formula  system  method  density of states within about 0.2 eV of the Fermi level [states/eV per atom]
TaS2  sheet, two layers, parallel, S over S  LDA  0.759